First-principles data

According to PBEsol, CaRhH₃ in Pm3̄m has a theoretical density of 5.13 g/cm^3, an energy relative to the most stable decomposition products of -24 meV per atom and a DOS at EF of 0.17 per eV per atom.